At the r2SCAN+rVV10 level, (001)-oriented polar orthorhombic Hf0.5Zr0.5O2 (space group Pca2_1) between short-circuited (110)-oriented molybdenum electrodes (8 cation planes thick, ordered alloy, bcc Mo strained to fit the film, abrupt single-domain model, polarization counted from cubic fluorite, polarized from bottom to top, with one O vacancy between cation planes 4 and 5 from the bottom, on a site that is threefold in the bulk, one per 79 Å², neutral cell, planes counted from the interface that the polarization points away from) (remark: not checked against measurements) shows a density of states at the Fermi level in cation plane 7 of 0.0087 per eV per cation and a density of states at the Fermi level in cation plane 8 of 0.16 per eV per cation.